Calculations on GaAl2PAs2 (Cm) ((001) in-plane biaxial strain of -2.25%, no out-of-plane cell relaxation) with GGA-PBEsol yield a mean nearest-neighbour distance of 2.360 Å, a shortest P nearest-neighbour distance of 2.330 Å and a d_max from P to its first coordination shell of 2.348 Å.

With GGA-PBEsol, we obtain for Li8ZrO6 (R-3) (+1.8% shear strain between [11-20] and [1-100]) a mean nearest-neighbour distance of 1.926 Å, a shortest Li nearest-neighbour distance of 1.868 Å and a d_max from Li to its first coordination shell of 2.638 Å.

With GGA-PBEsol, we obtain for InGaAl4N6 (Cm) (+1.6% biaxial strain in the (100) plane, other dimensions held) a mean nearest-neighbour distance of 1.932 Å, a shortest In nearest-neighbour distance of 2.113 Å and a d_max from In to its first coordination shell of 2.144 Å.

With GGA-PBEsol, we obtain for CdZn4S5 (R3m) (+3% shear strain between [0001] and [1-100]) a mean nearest-neighbour distance of 2.336 Å, a shortest Cd nearest-neighbour distance of 2.466 Å and a d_max from Cd to its first coordination shell of 2.508 Å.

Calculations on Ta5As6 (tantalum arsenide) (P63/mcm) (at the lattice parameters of Ta5P6) with GGA-PBE yield a mean nearest-neighbour distance of 2.546 Å and a ⟨d⟩ from the As site to its 5 NNs of 2.571 Å.

Calculations on an isolated sheet of InSbSeTe2 with GGA-PBE yield a mean nearest-neighbour distance of 2.885 Å, a vertical height h between the lowest and highest atoms of 6.936 Å, a lattice parameter a of 4.195 Å, a unit-cell parameter b of 7.352 Å and a ⟨d⟩ from the In site to its 6 NNs of 2.929 Å.

Calculations on HfTaC2 (hafnium tantalum carbide) (P-4m2) ((100) in-plane biaxial strain of +2%, no out-of-plane cell relaxation) with GGA-PBEsol yield a mean nearest-neighbour distance of 2.120 Å, a shortest Ta nearest-neighbour distance of 2.094 Å and a d_max from Ta to its first coordination shell of 2.105 Å.

With GGA-PBE, we obtain for ordered Ba0.5Ca0.5MgO2 (P4/mmm) (at the lattice parameters of BaCaCd2O4) a mean nearest-neighbour distance of 2.347 Å and a ⟨d⟩ from the Mg site to its 4 NNs of 2.196 Å.